compound  case  theory  remark  shortest interfacial N-Rh bond, adsorbate N to substrate Rh [Å]  largest change in d(F–N) from the free to the adsorbed molecule [Å]
NF3 adsorbed on bare Rh(111)  coverage 1.01 per nm², intact  r²SCAN+rVV10  at best metastable, as a reacted form is lower in r2SCAN+rVV10  1.98  0.029